First-principles data

monoclinic Ag2CdGeSe3S in Cm
functional: PET-MAD-S 1.6+D3(BJ) (machine-learned potential)
polycrystalline transverse sound velocity: 1.498 km/s
Debye temperature from elastic wave velocities: 172.4 K

Ba2Lu2O5 in P4/mmm, at 4 GPa
functional: r2SCAN+SOC
volume: 16.5 A^3/atom

rhombohedral MgZnSe2 in R3m
functional: GLLB-SC
effective mass of electrons: 0.16 mₑ

MoS3 in P4/ncc
functional: DFT (LDA)
remark: doubtful: it includes the strain energy of another functional's geometry
enthalpy of formation: -0.47 eV/atom
experiment: MoS3 (phase not stated): formation enthalpy -61.2 kcal/mol, or -0.663 eV/atom (298 K)

rhombohedral Ga2Al2AsSb3 in R3m
functional: MACE-MPA-0 (machine-learned potential)
remark: without LO-TO splitting
ω_max(Γ): 324 cm^-1

monoclinic BaAg2TiF8 in P2/m
functional: HSE06+BSE
binding energy E_b of the lowest-energy direct exciton: 1.385 eV
lowest bright exciton energy: 2.559 eV

tetragonal TiVZn4 in P4/mmm
functional: OFR2
volume: 13.9 A^3/atom

AlSb2O4Br in P4/mmm
functional: evGW0@r2SCAN
computed E_gap: 2.64 eV

tetragonal Mg2BC2 in I4/mmm
functional: DFT (r2SCAN)
DOS within ~0.2 eV of E_F: 0.188 states/eV per atom

orthorhombic BaCu2P4 in Fddd, using the BaAu2P4 cell parameters
functional: DFT (r2SCAN)
lowest ω_opt(Γ) (< 0 if imaginary): -26.24 cm^-1

monoclinic Mn3Pd2PtNi6 in C2/m
functional: DFT (PBEsol)
volume: 12.0 A^3/atom

cubic LiGaGe in F-43m, using the LiAlGe cell parameters
functional: hybrid DFT (HSE06)
computed E_gap: 0.43 eV

Ca2Sn3O8 in C2/m, +2% uniaxial strain along [010]
functional: HSE06+BSE
index of refraction at 589 nm (excitons included): 1.955

tetragonal Ti2InZn in P4/mmm
functional: DFT (r2SCAN)
phonon resistivity ρ_ph perpendicular to c at T = 300 K: 37.57 μΩ-cm
e-ph resistivity at 300 K (I ∥ c): 78.16 μΩ-cm
electron-phonon interaction constant lambda: 0.478
electronic mean free path at T = 300 K: 3.062 nm

hexagonal titanium orthosilicate in P6_3mc
functional: DFT (PBEsol)
static ε_r: 4.9
experiment: Ti0.5Si0.5O2 (alloy): static permittivity 23 (sol-gel film calcined at 600 C, 0.5 kHz to 13 MHz, approximate)

Lu3InS6 in R3, on the lattice of Y3InS6
functional: r2SCAN+D3(BJ)
mean high-frequency relative permittivity: 6.211
n_avg (long-wavelength limit, mean over directions): 2.492
birefringence (n_e − n_o): -0.024